Simulation summary

bare GaN(10-10), surface Ga atom (bonded to 3 N, and to C of the adsorbate; 0.1 Å above the adsorbate-free surface's top heavy atom) beside intact adsorbed AlMe3, coverage 1.01 per nm² by PBEsol ΔSCF on r2SCAN+rVV10 geometries (remark: its lab check passed, but had no case like this; partly dissociated, with a bond stretched by over 18%; its calibration, in a metal, may not carry over; at best metastable, as a reacted form is lower) → Ga 2p3/2 core-level binding energy (CLBE, from the surface's pre-adsorption vacuum level, aligned to one measured peak) 1121.27 eV
hydroxylated β-Ga2O3(010), with 5.8 terminal OH and 5.8 bridging OH per nm², surface Ga atom (bonded to 5 O, and to O of the adsorbate; 1.7 Å below the adsorbate-free surface's top heavy atom) beside the adsorbed product of the step O-Sn(NMe2)3* + H2O → O-Sn(NMe2)2(OH)* + HNMe2 (earlier: Sn(NMe2)4 binds at O-H and loses NMe2 as HNMe2), coverage 0.73 per nm² by PBEsol ΔSCF on r2SCAN+rVV10 geometries (remark: its lab check passed, but had no case like this; its calibration, in a metal, may not carry over; the product may have lower forms) → Ga 2p3/2 core-level binding energy (CLBE, from the surface's pre-adsorption vacuum level, aligned to one measured peak) 1122.13 eV
surface-hydroxylated bixbyite-structured In2O3(111) bearing 3.4 bridge-bonded OH per nm², Ga atom (in CH4GaO; bonded to O and C, and to 2 O of the surface) of the adsorbed product of the step O-GaMe2* + H2O → O-GaMe(OH)* + CH4 (earlier: GaMe3 binds at O-H and loses Me as CH4), coverage 0.56 per nm² by HSE06 ΔSCF on r2SCAN+rVV10 geometries (remark: its lab check passed, but had no case like this; its calibration, in a metal, may not carry over; the product may have lower forms) → Ga 2p3/2 core-level binding energy (CLBE, from the surface's pre-adsorption vacuum level, aligned to one measured peak) 1121.64 eV
bare, unpassivated NiSi(010) (space group No. 62, Pnma setting, b shortest), Ga atom (bonded to 3 Cl, and to Si of the surface) of intact adsorbed GaCl3, coverage 0.89 per nm² by RPBE ΔSCF on r2SCAN+rVV10 geometries (remark: its lab check passed, but had no case like this; the thin slab distorts; the surface is metastable, as it has a lower form; partly dissociated, with a bond stretched by over 18%; its calibration, in a metal, may not carry over; at best metastable, as a reacted form is lower) → Ga 2p3/2 core-level binding energy relative to E_F (calibrated against one experimental peak) 1117.36 eV
hydroxylated α-Al2O3(0001) surface with 15.3 bridging OH groups per nm², Ga atom (in CH3Ga; bonded to C, and to 3 O of the surface) of the adsorbed product of the step O-H* + O-GaMe2* → (O)2GaMe* + CH4 (earlier: GaMe3 binds at O-H and loses Me as CH4), coverage 0.73 per nm² by r2SCAN ΔSCF on r2SCAN+rVV10 geometries (remark: its lab check passed, but had no case like this; its calibration, in a metal, may not carry over; the product may have lower forms) → Ga 2p3/2 core-level binding energy (CLBE, from the surface's pre-adsorption vacuum level, aligned to one measured peak) 1121.21 eV
In0.5Ga0.5As(110) (clean surface), surface Ga atom (bonded to 3 As, and to S of the adsorbate; 0.6 Å below the adsorbate-free surface's top heavy atom) beside intact adsorbed H2S, coverage 0.69 per nm² by r2SCAN ΔSCF on r2SCAN+rVV10 geometries (remark: its lab check passed, but had no case like this; the alloy is an ordered stand-in; its calibration, in a metal, may not carry over) → Ga 2p3/2 core-level binding energy (CLBE, from the surface's pre-adsorption vacuum level, aligned to one measured peak) 1121.87 eV
amorphous InGaZnO4 bearing 6.9 OH groups per square nanometer, surface Ga atom (bonded to 3 O, and to N of the adsorbate; 1.2 Å below the adsorbate-free surface's top heavy atom) beside the adsorbed product of the step O-Ti(NMe2)3* + H2O → O-Ti(NMe2)2(OH)* + HNMe2 (earlier: Ti(NMe2)4 binds at O-H and loses NMe2 as HNMe2), coverage 0.86 per nm² by r2SCAN ΔSCF on r2SCAN+rVV10 geometries (remark: its lab check passed, but had no case like this; one small patch, and a learned potential made the glass; the surface is metastable, as it has a lower form; its calibration, in a metal, may not carry over; the product may have lower forms) → Ga 2p3/2 core-level binding energy (CLBE, from the surface's pre-adsorption vacuum level, aligned to one measured peak) 1121.99 eV
NH2-, OH- and NH-terminated amorphous Si2N2O (1.7, 3.4 and 3.4 per nm², respectively), Ga atom (bonded to 3 C, and to O of the surface) of intact adsorbed GaMe3, coverage 0.85 per nm² by HSE06 ΔSCF on r2SCAN+rVV10 geometries (remark: its lab check passed, but had no case like this; one small patch, and a learned potential made the glass; the surface is metastable, as it has a lower form; its calibration, in a metal, may not carry over) → Ga 2p3/2 core-level binding energy (CLBE, from the surface's pre-adsorption vacuum level, aligned to one measured peak) 1121.28 eV
GaAs(110) (clean surface), surface Ga atom (bonded to 3 As, and to N of the adsorbate; 0.3 Å below the adsorbate-free surface's top heavy atom; one of 2 alike) beside intact adsorbed Hf(NMe2)4, coverage 0.74 per nm² by r2SCAN ΔSCF on r2SCAN+rVV10 geometries (remark: its lab check passed, but had no case like this; its calibration, in a metal, may not carry over) → Ga 2p3/2 core-level binding energy (CLBE, from the surface's pre-adsorption vacuum level, aligned to one measured peak) 1121.83 eV
hydroxylated SnO2(110) surface of rutile carrying 4.7 terminal plus 4.7 bridging OH per nm², Ga atom (in C2H6GaO; bonded to O and C, and to 2 O of the surface) of the adsorbed product of the step O-GaEt2* + H2O → O-GaEt(OH)* + C2H6 (earlier: GaEt3 binds at O-H and loses Et as C2H6), coverage 0.78 per nm² by PBEsol ΔSCF on r2SCAN+rVV10 geometries (remark: its lab check passed, but had no case like this; its calibration, in a metal, may not carry over; the product may have lower forms) → Ga 2p3/2 core-level binding energy (CLBE, from the surface's pre-adsorption vacuum level, aligned to one measured peak) 1122.49 eV